{"compound": "SrMgScCd", "system": "(110) thin film, thickness ≈ 8 Å", "method": "DFT (LDA)", "density of electronic states g(E) within roughly 0.2 eV on either side of the Fermi level [states/eV per atom]": 1.242}
{"compound": "InAs (indium monoarsenide)", "system": "(110) thin film, roughly 13 Å in thickness, outermost As sites occupied by Sb", "method": "DFT-PBE", "average nearest-neighbor distance ⟨d_NN⟩ [angstrom]": 2.682, "thickness excluding van der Waals radii [angstrom]": 11.98, "substituent–host nearest-neighbor distance in the film [angstrom]": 2.797}
{"compound": "ThCr2Si2-type BaPd2As2", "space_group": "I4/mmm", "system": "(100) surface plane, d_slab = 4.5 Å", "method": "PW91", "remark": "doubtful", "density of electronic states g(E) within roughly 0.2 eV on either side of the Fermi level [states/eV per atom]": 0.556}
{"compound": "KICl2 (potassium iododichloride)", "space_group": "P2_1/c", "system": "Vac_{I}^{0} (2-fold site), 32-atom simulation cell", "method": "DFT-PBEsol", "average nearest-neighbor outward relaxation at the defect site [angstrom]": 0.467, "greatest distance moved by any host atom [angstrom]": 0.804}
{"compound": "TiMoS2Se2", "space_group": "P3m1", "system": "Sb_{Se} (next to 3 Ti), on 1 of 8 sublattice sites", "method": "r2SCAN+rVV10", "density of electronic states g(E) within roughly 0.4 eV on either side of the Fermi level [states/eV per atom]": 0.309}
{"compound": "MgZn2S2Se", "space_group": "P3m1", "system": "(11-20) surface plane, d_slab = 5.9 Å", "method": "PBEsol+D3(BJ)", "VBM depth below vacuum [eV]": 5.98}
{"compound": "ReAg2Cl6", "space_group": "R-3", "method": "DFT-PBEsol", "remark": "not the ground state", "maximum local spin moment [μB]": 2.461}
{"compound": "CrHf2CN2", "space_group": "P3m1", "system": "(11-20) surface plane, d_slab = 9.5 Å", "method": "DFT-PBEsol", "γ_surf [J/m^2]": 3.05}
{"compound": "rutile tin(IV) oxide", "space_group": "P4_2/mnm", "system": "Ga_{Sn}, on 1 of 8 sublattice sites", "method": "r2SCAN+rVV10", "calculated largest E_g near the Fermi energy [eV]": 1.812, "calculated HOMO-LUMO gap [eV]": 0.000, "expt.": "undoped SnO2 (tetragonal, P42/mnm): band gap = 3.6 eV"}
{"compound": "NbO2 (niobium(IV) oxide)", "space_group": "I4_1/a", "system": "(110) surface plane, d_slab = 10.3 Å", "method": "DFT-PBE", "γ_surf [J/m^2]": 0.82}
{"compound": "ZnHg3S2Te2", "space_group": "P3m1", "method": "Stillinger-Weber (force field)", "remark": "doubtful: the cell and its end members may not have kept one structure", "formation energy referenced to the P3m1 phases of Zn2STe and Hg2STe [meV atom⁻¹]": -4.101}
{"compound": "Sb4Se3SI4", "space_group": "Pm", "method": "DFT (LDA)", "hole effective mass (harmonic mean over directions) [m_0]": 0.897}